[r2SCAN+rVV10] orthorhombic NbIBr2Cl (Immm, #71): magnetic moment = 0.00 μB per atom
[r2SCAN+rVV10] monoclinic CdGaAlTe4 (Pc, #7): magnetic moment = 0.00 μB per atom
[r2SCAN meta-GGA] Be8BC3H (P4mm): magnetic moment = 0.00 μB per atom
[r2SCAN meta-GGA] cubic NbMoBe4 (F-43m, #216): magnetic moment = 0.00 μB per atom